## AlAs3Ga2In3P3 (#157), +1% biaxial strain in the (0001) plane
PET-OMAD-S (machine-learned potential) results
average volume per atom: 24.4 A^3/atom